Relaxed structures from a DFT study of Ni on Ge's site at the 90° Shockley partial in Ge (Fd-3m)

They can include metastable forms and reference structures, such as a clean host or a free molecule. Learned potentials proposed many of the starting structures, and made any amorphous part.

The defect in the dipole's cell (Ge575Ni, charge -1, net moment 1 μB), relaxed in r2SCAN:
576
Lattice="19.6666 -19.7399 -0.006 21.9507 19.7399 -0.0039 0 0 16.0607" pbc="T T T"
Ge 17.234 -16.064 0.041
Ge 17.155 -13.595 0.018
Ge 24.104 -13.562 0.034
Ge 19.473 -12.763 0.019
Ge 26.372 -12.689 0.032
Ge 12.451 -10.308 0.014
Ge 7.802 -6.953 0.042
Ge 10.134 -6.048 0.038
Ge 37.009 0.349 -0.002
Ge 36.857 2.835 0.013
Ge 32.056 3.462 0.026
Ge 32.06 6.008 0.034
Ge 34.389 6.919 0.015
Ge 27.416 9.449 -0.005
Ge 29.756 10.282 0.022
Ge 15.831 12.701 0.041
Ge 22.713 12.739 0.026
Ge 18.099 13.559 0.029
Ge 25.025 13.561 0.034
Ge 21.933 -16.862 0.075
Ge 10.124 -3.524 0.062
Ge 5.277 -2.874 0.097
Ge 33.155 -2.896 0.126
Ge 39.467 -0.434 0.058
Ge 9.04 3.028 0.113
Ge 4.536 3.725 0.087
Ge 18 16.01 0.069
Ge 24.921 16.023 0.069
Ge 20.262 16.862 0.059
Ge 4.937 -0.413 0.248
Ge 2.58 0.417 0.166
Ge 9.493 0.649 0.538
Ge 32.446 -0.518 0.554
Ge 11.868 0.667 1.492
Ge 30.222 -0.694 1.67
Ge 16.453 -0.418 1.776
Ge 18.814 0.407 1.848
Ge 27.508 -6.211 1.948
Ge 27.554 -3.784 1.927
Ge 20.773 -3.709 1.922
Ge 13.734 -3.635 1.897
Ge 29.848 -3.077 1.926
Ge 16.137 -2.869 1.9
Ge 23.103 -2.867 1.924
Ge 23.359 -0.41 1.886
Ge 25.694 0.426 1.864
Ge 19.101 2.861 1.906
Ge 26.054 2.872 1.936
Ge 12.308 3.049 1.868
Ge 21.435 3.7 1.921
Ge 28.451 3.651 1.946
Ge 14.621 3.755 1.888
Ge 14.678 6.196 1.932
Ge 10.121 7.102 1.947
Ge 13.657 -13.609 2.03
Ge 20.646 -13.581 2.032
Ge 15.982 -12.763 2.024
Ge 22.942 -12.748 2.033
Ge 15.966 -10.288 1.996
Ge 22.907 -10.293 1.996
Ge 29.777 -10.223 1.954
Ge 18.296 -9.467 1.989
Ge 25.197 -9.451 1.993
Ge 11.288 -9.438 2.025
Ge 32.088 -7.089 1.962
Ge 18.333 -7 1.955
Ge 25.214 -7.011 1.962
Ge 11.307 -6.924 2.032
Ge 20.663 -6.172 1.954
Ge 34.35 -6.224 2.041
Ge 13.665 -6.123 1.952
Ge 35.673 3.652 2.043
Ge 28.534 6.129 1.982
Ge 21.546 6.162 1.954
Ge 30.899 6.908 2.03
Ge 16.98 6.996 1.954
Ge 23.877 6.989 1.964
Ge 16.999 9.442 1.993
Ge 30.918 9.42 2.032
Ge 23.911 9.455 1.996
Ge 12.434 10.237 1.963
Ge 19.293 10.278 1.996
Ge 26.24 10.275 2.007
Ge 19.252 12.734 2.028
Ge 26.217 12.748 2.036
Ge 21.542 13.57 2.033
Ge 18.445 -16.868 2.053
Ge 20.745 -16.038 2.066
Ge 6.591 -6.151 2.054
Ge 34.276 -3.785 2.093
Ge 6.513 -3.675 2.088
Ge 36.508 -2.892 2.077
Ge 8.832 -2.773 2.107
Ge 1.411 -0.427 2.131
Ge 40.639 0.401 2.074
Ge 33.347 2.77 2.095
Ge 5.689 2.893 2.103
Ge 7.91 3.824 2.107
Ge 7.851 6.255 2.051
Ge 21.433 16.03 2.064
Ge 23.725 16.854 2.077
Ge 36.068 -0.448 2.159
Ge 6.059 0.442 2.271
Ge 8.437 -0.328 2.472
Ge 33.69 0.328 2.46
Ge 12.935 -0.313 3.577
Ge 29.225 0.311 3.702
Ge 26.845 -0.422 3.828
Ge 15.335 0.423 3.76
Ge 30.94 -3.925 3.941
Ge 17.284 -3.705 3.917
Ge 24.213 -3.696 3.938
Ge 19.643 -2.881 3.926
Ge 26.527 -2.873 3.925
Ge 12.565 -2.765 3.896
Ge 19.917 -0.424 3.875
Ge 22.262 0.423 3.897
Ge 29.63 2.767 3.933
Ge 15.67 2.872 3.889
Ge 22.559 2.877 3.934
Ge 17.99 3.691 3.917
Ge 24.916 3.707 3.945
Ge 11.258 3.934 3.901
Ge 11.263 6.336 3.943
Ge 13.579 7.038 3.947
Ge 17.178 -13.57 4.036
Ge 24.101 -13.565 4.046
Ge 19.49 -12.747 4.036
Ge 26.369 -12.694 4.046
Ge 12.454 -10.295 4.032
Ge 19.46 -10.284 4.003
Ge 26.338 -10.261 4.005
Ge 14.793 -9.459 4
Ge 21.771 -9.455 4
Ge 28.628 -9.447 3.965
Ge 14.826 -6.973 3.965
Ge 21.804 -6.994 3.968
Ge 28.631 -7.029 3.957
Ge 30.947 -6.324 3.961
Ge 17.18 -6.172 3.958
Ge 24.113 -6.155 3.966
Ge 18.093 6.151 3.956
Ge 25.027 6.172 3.975
Ge 34.404 6.938 4.037
Ge 20.405 6.986 3.965
Ge 27.379 6.978 3.989
Ge 20.437 9.446 3.997
Ge 13.58 9.457 3.971
Ge 27.413 9.458 4.016
Ge 15.869 10.273 4.002
Ge 22.748 10.277 4.005
Ge 29.755 10.287 4.039
Ge 15.832 12.711 4.045
Ge 22.714 12.74 4.032
Ge 18.104 13.566 4.039
Ge 25.026 13.564 4.044
Ge 21.927 -16.862 4.079
Ge 17.277 -16.032 4.064
Ge 7.803 -6.949 4.058
Ge 10.136 -6.048 4.052
Ge 10.125 -3.523 4.076
Ge 33.161 -3.009 4.133
Ge 5.28 -2.871 4.104
Ge 39.597 -0.42 4.131
Ge 2.568 0.415 4.14
Ge 37.229 0.409 4.134
Ge 36.916 2.874 4.062
Ge 9.04 3.028 4.127
Ge 32.078 3.519 4.078
Ge 4.532 3.721 4.096
Ge 32.067 6.041 4.054
Ge 18.002 16.02 4.076
Ge 24.924 16.026 4.076
Ge 20.273 16.861 4.082
Ge 4.93 -0.412 4.236
Ge 32.71 -0.634 4.586
Ge 9.493 0.65 4.552
Ge 11.865 0.667 5.507
Ge 30.352 -0.651 5.603
Ge 16.451 -0.417 5.8
Ge 20.78 -3.704 5.94
Ge 27.595 -3.745 5.937
Ge 13.733 -3.633 5.914
Ge 29.908 -3.036 5.932
Ge 16.137 -2.867 5.918
Ge 23.112 -2.862 5.943
Ge 23.404 -0.409 5.894
Ge 18.811 0.41 5.878
Ge 25.763 0.418 5.862
Ge 19.098 2.863 5.926
Ge 26.077 2.869 5.943
Ge 12.307 3.05 5.884
Ge 28.481 3.638 5.95
Ge 21.431 3.701 5.944
Ge 14.619 3.757 5.906
Ge 20.665 -13.564 6.049
Ge 15.996 -12.751 6.042
Ge 22.958 -12.733 6.049
Ge 15.973 -10.278 6.013
Ge 22.921 -10.278 6.012
Ge 29.778 -10.224 5.97
Ge 18.303 -9.459 6.006
Ge 11.291 -9.428 6.043
Ge 25.211 -9.434 6.009
Ge 32.091 -7.085 5.978
Ge 18.338 -6.993 5.972
Ge 25.235 -6.989 5.978
Ge 11.307 -6.918 6.049
Ge 20.668 -6.166 5.972
Ge 27.535 -6.184 5.962
Ge 13.666 -6.119 5.968
Ge 28.544 6.123 5.989
Ge 14.677 6.199 5.952
Ge 21.544 6.163 5.972
Ge 16.98 6.998 5.968
Ge 23.873 6.993 5.985
Ge 10.12 7.102 5.963
Ge 17.001 9.445 6.004
Ge 30.92 9.429 6.048
Ge 23.909 9.459 6.012
Ge 12.435 10.241 5.979
Ge 19.296 10.278 6.007
Ge 26.238 10.28 6.025
Ge 19.261 12.732 6.035
Ge 21.554 13.563 6.045
Ge 18.484 -16.849 6.076
Ge 20.774 -16.02 6.084
Ge 13.669 -13.59 6.053
Ge 34.364 -6.24 6.061
Ge 6.589 -6.145 6.068
Ge 34.302 -3.807 6.121
Ge 6.51 -3.67 6.102
Ge 36.531 -2.89 6.09
Ge 8.83 -2.771 6.12
Ge 40.778 0.43 6.101
Ge 33.385 2.77 6.119
Ge 5.683 2.893 6.116
Ge 35.703 3.675 6.071
Ge 7.906 3.823 6.121
Ge 7.849 6.255 6.066
Ge 30.905 6.92 6.052
Ge 26.214 12.753 6.051
Ge 21.452 16.019 6.074
Ge 23.741 16.852 6.09
Ge 1.495 -0.422 6.151
Ge 36.173 -0.434 6.201
Ge 6.043 0.439 6.277
Ge 8.427 -0.327 6.48
Ge 33.794 0.331 6.516
Ge 12.927 -0.313 7.593
Ge 29.334 0.325 7.705
Ge 26.926 -0.413 7.835
Ge 15.324 0.423 7.776
Ge 17.289 -3.7 7.934
Ge 19.651 -2.876 7.944
Ge 26.561 -2.857 7.942
Ge 12.561 -2.764 7.912
Ge 19.947 -0.422 7.892
Ge 22.31 0.42 7.915
Ge 29.666 2.782 7.947
Ge 15.668 2.87 7.905
Ge 22.572 2.877 7.947
Ge 17.986 3.696 7.934
Ge 11.255 3.935 7.917
Ge 12.46 -10.285 8.05
Ge 19.472 -10.272 8.019
Ge 26.346 -10.251 8.021
Ge 14.799 -9.451 8.017
Ge 21.783 -9.444 8.016
Ge 28.636 -9.435 7.981
Ge 14.83 -6.967 7.981
Ge 21.818 -6.983 7.984
Ge 28.644 -7.015 7.974
Ge 30.958 -6.304 7.978
Ge 17.184 -6.167 7.974
Ge 24.129 -6.142 7.982
Ge 30.969 -3.901 7.963
Ge 24.239 -3.683 7.952
Ge 24.932 3.698 7.957
Ge 18.091 6.156 7.973
Ge 25.032 6.166 7.987
Ge 11.261 6.338 7.96
Ge 13.575 7.047 7.966
Ge 20.404 6.987 7.98
Ge 27.385 6.968 8.001
Ge 20.439 9.445 8.01
Ge 13.578 9.47 7.993
Ge 27.415 9.453 8.028
Ge 15.874 10.267 8.019
Ge 22.749 10.278 8.023
Ge 18.121 13.556 8.048
Ge 21.938 -16.856 8.103
Ge 17.305 -16.013 8.083
Ge 17.196 -13.554 8.054
Ge 24.108 -13.558 8.065
Ge 19.506 -12.734 8.052
Ge 26.374 -12.686 8.063
Ge 7.799 -6.943 8.072
Ge 10.133 -6.044 8.068
Ge 10.121 -3.52 8.092
Ge 5.281 -2.871 8.124
Ge 39.713 -0.415 8.112
Ge 37.401 0.441 8.095
Ge 36.954 2.887 8.08
Ge 9.036 3.03 8.143
Ge 32.111 3.531 8.095
Ge 4.54 3.728 8.116
Ge 32.082 6.052 8.069
Ge 34.416 6.951 8.059
Ge 29.752 10.294 8.052
Ge 15.849 12.7 8.063
Ge 22.717 12.739 8.051
Ge 25.028 13.564 8.063
Ge 18.032 16.005 8.079
Ge 24.927 16.025 8.096
Ge 20.298 16.857 8.085
Ge 33.201 -3.02 8.162
Ge 2.599 0.422 8.177
Ge 4.948 -0.41 8.266
Ge 32.792 -0.645 8.643
Ge 9.479 0.65 8.568
Ge 11.856 0.666 9.522
Ge 30.439 -0.615 9.652
Ge 16.449 -0.417 9.807
Ge 13.732 -3.632 9.929
Ge 29.938 -2.992 9.95
Ge 16.135 -2.867 9.932
Ge 23.463 -0.407 9.916
Ge 18.809 0.411 9.879
Ge 25.855 0.41 9.898
Ge 19.101 2.864 9.937
Ge 12.303 3.047 9.899
Ge 14.616 3.755 9.919
Ge 15.981 -10.269 10.029
Ge 22.927 -10.272 10.03
Ge 29.783 -10.209 9.988
Ge 18.309 -9.452 10.022
Ge 25.218 -9.424 10.025
Ge 18.346 -6.987 9.987
Ge 25.248 -6.978 9.995
Ge 32.097 -7.046 10.006
Ge 20.677 -6.16 9.987
Ge 27.55 -6.165 9.979
Ge 13.665 -6.119 9.984
Ge 20.795 -3.698 9.954
Ge 27.624 -3.725 9.958
Ge 23.133 -2.855 9.959
Ge 26.095 2.867 9.957
Ge 28.494 3.628 9.97
Ge 21.436 3.704 9.954
Ge 28.55 6.115 10.002
Ge 14.677 6.196 9.965
Ge 21.545 6.166 9.986
Ge 16.978 6.998 9.986
Ge 23.876 6.991 9.997
Ge 10.123 7.113 9.981
Ge 17.001 9.445 10.025
Ge 23.91 9.457 10.027
Ge 12.435 10.269 10.001
Ge 19.298 10.27 10.021
Ge 26.24 10.276 10.04
Ge 19.265 12.72 10.049
Ge 18.484 -16.852 10.102
Ge 20.774 -16.02 10.105
Ge 13.689 -13.581 10.07
Ge 20.667 -13.562 10.068
Ge 16.008 -12.74 10.058
Ge 22.96 -12.729 10.067
Ge 11.29 -9.426 10.058
Ge 11.306 -6.916 10.064
Ge 34.385 -6.242 10.077
Ge 6.589 -6.147 10.087
Ge 34.341 -3.814 10.149
Ge 6.509 -3.672 10.122
Ge 36.569 -2.894 10.077
Ge 8.828 -2.771 10.139
Ge 36.379 -0.418 10.102
Ge 40.784 0.426 10.139
Ge 33.42 2.792 10.132
Ge 5.687 2.897 10.137
Ge 35.729 3.686 10.091
Ge 7.909 3.829 10.14
Ge 7.853 6.263 10.083
Ge 30.903 6.929 10.059
Ge 30.918 9.435 10.057
Ge 26.215 12.75 10.068
Ge 21.554 13.562 10.063
Ge 21.452 16.019 10.094
Ge 23.74 16.853 10.11
Ge 1.5 -0.42 10.18
Ge 6.046 0.443 10.308
Ge 34.084 0.386 10.402
Ge 8.427 -0.327 10.506
Ge 12.928 -0.313 11.606
Ge 29.512 0.298 11.845
Ge 15.327 0.423 11.788
Ge 17.288 -3.702 11.945
Ge 12.561 -2.765 11.927
Ge 19.935 -0.422 11.889
Ge 27.03 -0.421 11.89
Ge 22.29 0.421 11.9
Ge 15.669 2.87 11.918
Ge 17.988 3.695 11.946
Ge 11.256 3.934 11.932
Ge 19.467 -10.279 12.035
Ge 26.36 -10.231 12.037
Ge 14.795 -9.455 12.032
Ge 21.78 -9.446 12.032
Ge 28.653 -9.399 11.997
Ge 14.829 -6.97 11.996
Ge 21.819 -6.985 11.999
Ge 28.675 -6.966 11.993
Ge 17.182 -6.17 11.987
Ge 30.987 -6.199 12.003
Ge 24.133 -6.141 11.999
Ge 31.019 -3.756 12.01
Ge 24.251 -3.681 11.969
Ge 19.648 -2.877 11.952
Ge 26.58 -2.853 11.967
Ge 29.688 2.777 11.964
Ge 22.573 2.877 11.956
Ge 24.936 3.698 11.966
Ge 18.092 6.154 11.987
Ge 25.034 6.165 12
Ge 11.262 6.337 11.974
Ge 13.576 7.042 11.976
Ge 20.405 6.989 11.997
Ge 27.389 6.963 12.015
Ge 20.437 9.449 12.03
Ge 27.416 9.449 12.043
Ge 13.58 9.463 12
Ge 15.872 10.27 12.04
Ge 22.748 10.277 12.038
Ge 21.937 -16.856 12.123
Ge 17.283 -16.031 12.103
Ge 17.184 -13.569 12.072
Ge 24.112 -13.551 12.081
Ge 19.496 -12.742 12.071
Ge 26.38 -12.672 12.079
Ge 12.459 -10.288 12.062
Ge 7.801 -6.949 12.089
Ge 10.133 -6.046 12.085
Ge 10.121 -3.522 12.109
Ge 5.278 -2.871 12.143
Ge 36.934 2.849 12.113
Ge 32.1 3.545 12.114
Ge 4.541 3.732 12.134
Ge 32.078 6.057 12.062
Ge 34.407 6.948 12.065
Ge 29.755 10.286 12.069
Ge 15.84 12.705 12.094
Ge 22.715 12.739 12.07
Ge 18.12 13.54 12.058
Ge 25.026 13.564 12.081
Ge 18.025 15.98 12.084
Ge 24.922 16.025 12.117
Ge 20.288 16.847 12.107
Ge 33.285 -2.894 12.162
Ge 39.699 -0.428 12.15
Ge 2.58 0.42 12.215
Ge 37.378 0.394 12.151
Ge 9.038 3.029 12.159
Ge 4.936 -0.411 12.293
Ge 9.486 0.65 12.586
Ge 33.656 -0.466 12.664
Ge 11.862 0.666 13.538
Ge 16.452 -0.417 13.819
Ge 13.733 -3.634 13.943
Ge 16.136 -2.868 13.945
Ge 35.99 -0.569 13.925
Ge 23.409 -0.412 13.898
Ge 18.813 0.409 13.89
Ge 25.774 0.409 13.861
Ge 19.102 2.863 13.95
Ge 12.306 3.048 13.914
Ge 14.62 3.755 13.933
Ge 15.955 -10.307 14.042
Ge 22.925 -10.274 14.043
Ge 29.777 -10.218 13.999
Ge 18.287 -9.477 14.035
Ge 25.218 -9.422 14.04
Ge 32.083 -7.071 14.003
Ge 18.331 -7.005 14
Ge 25.251 -6.974 14.01
Ge 20.662 -6.173 13.998
Ge 13.665 -6.121 13.998
Ge 27.554 -6.149 14
Ge 20.779 -3.709 13.963
Ge 27.644 -3.704 13.986
Ge 23.113 -2.865 13.964
Ge 29.954 -2.927 14.026
Ge 30.509 -0.515 13.972
Ge 26.087 2.861 13.967
Ge 28.493 3.617 13.982
Ge 21.436 3.702 13.965
Ge 28.551 6.106 14.016
Ge 14.678 6.196 13.978
Ge 21.546 6.164 14
Ge 16.98 6.996 14.001
Ge 23.877 6.99 14.01
Ge 10.12 7.106 13.992
Ge 17.001 9.442 14.041
Ge 23.91 9.456 14.042
Ge 12.429 10.25 14.003
Ge 19.294 10.279 14.043
Ge 18.472 -16.862 14.116
Ge 20.764 -16.026 14.122
Ge 13.622 -13.667 14.071
Ge 20.661 -13.569 14.083
Ge 15.955 -12.794 14.068
Ge 22.956 -12.732 14.082
Ge 11.289 -9.433 14.073
Ge 11.306 -6.921 14.079
Ge 34.351 -6.236 14.104
Ge 6.589 -6.149 14.102
Ge 6.509 -3.673 14.138
Ge 36.553 -2.955 14.089
Ge 33.245 2.529 14.096
Ge 35.574 3.564 14.075
Ge 7.85 6.258 14.097
Ge 30.91 6.907 14.076
Ge 30.92 9.419 14.075
Ge 26.24 10.275 14.053
Ge 19.255 12.734 14.076
Ge 26.215 12.748 14.083
Ge 21.549 13.562 14.083
Ge 21.439 16.017 14.116
Ge 23.729 16.851 14.131
Ge 34.293 -3.803 14.179
Ge 8.829 -2.772 14.155
Ge 1.464 -0.425 14.219
Ge 40.728 0.413 14.186
Ge 5.687 2.894 14.152
Ge 7.908 3.825 14.154
Ge 6.048 0.44 14.325
Ge 8.43 -0.328 14.521
Ni 32.605 0.316 14.476
Ge 12.934 -0.314 15.621
Ge 29.107 0.315 15.831
Ge 15.332 0.422 15.802
Ge 12.563 -2.765 15.941
Ge 19.933 -0.425 15.905
Ge 26.767 -0.423 15.908
Ge 22.287 0.419 15.916
Ge 15.671 2.87 15.933
Ge 11.258 3.934 15.946
Ge 19.452 -10.297 16.047
Ge 14.788 -9.466 16.044
Ge 21.764 -9.463 16.044
Ge 28.633 -9.437 16.011
Ge 14.825 -6.977 16.009
Ge 21.8 -7.001 16.011
Ge 28.64 -7.017 16.006
Ge 30.955 -6.308 16.012
Ge 17.178 -6.175 16.002
Ge 24.109 -6.16 16.01
Ge 30.973 -3.905 16.012
Ge 17.285 -3.706 15.959
Ge 24.21 -3.703 15.979
Ge 19.646 -2.881 15.966
Ge 26.52 -2.875 15.975
Ge 29.602 2.751 16.02
Ge 22.568 2.875 15.97
Ge 17.99 3.692 15.961
Ge 24.929 3.697 15.976
Ge 18.093 6.152 16.003
Ge 25.033 6.165 16.013
Ge 11.262 6.337 15.987
Ge 13.576 7.041 15.989
Ge 20.405 6.988 16.011
Ge 27.387 6.965 16.025
Ge 20.436 9.448 16.045
Ge 13.576 9.462 16.011
Ge 26.343 -10.254 16.051
Ge 15.868 10.266 16.053
Ge 22.748 10.277 16.054
